AlCTa2 (P6_3/mmc, #194), V_{Ta} (q = 0), reference state for the removed atom: pure Ta by r²SCAN+rVV10 on rescaled r²SCAN geometries (remark: not checked against measurements) => E_f 3.4 eV
AlOs (Pm-3m, #221), V_{Al} (q = 0), reconstructed defect, one osmium atom vacating its site to become an antisite on the aluminum sublattice, elemental reference state for the missing Al by PBEsol on rescaled r²SCAN geometries (remark: not checked against measurements) => E_f 3.1 eV
CV (Fm-3m, #225), Vac_{V} (q = 0), reconstructed geometry with off-site host C, μ_V = μ(pure V) by RPBE on rescaled r²SCAN geometries (remark: not checked against measurements; run without spin, though r2SCAN would give the crystal moments) => E_f 3.6 eV
Ti (P63/mmc), neutral Ti vacancy by RPBE on rescaled r²SCAN geometries (remark: not checked against measurements) => E_f 2.0 eV; vs expt.: Ti (β (bcc), Im-3m): vacancy formation energy = 1.55 eV